compound, space group, case, functional, result
strontium peroxide, "Cmce, #64", "temperature: 600, bands: hse06, carriers: electrons, doping: 21", "AMSET (r2SCAN's bands fitted to HSE06's, with spin-orbit coupling)", AMSET-calculated thermoelectric power at 600 K with 10²¹ conduction electrons/cm³ -237 μV K⁻¹
ZnNiO₃, "R3̄, #148", "temperature: 600, bands: hse06, carriers: electrons, doping: 21", "AMSET (r2SCAN's bands fitted to HSE06's, with spin-orbit coupling)", "AMSET-calculated thermoelectric power at 600 K with 10²¹ conduction electrons/cm³ -207 μV K⁻¹; maximum n-type power factor at 600 K (AMSET) 38.1 μW/(cm K²); n-type PF_max at 600 K (AMSET, best axis) 39.5 μW/(cm K²); AMSET n-type PF_best/PF_worst at 600 K and the optimal doping for the best axis 1.1; ZT at optimal n-type doping (T = 600 K, assumed κL) 1.39"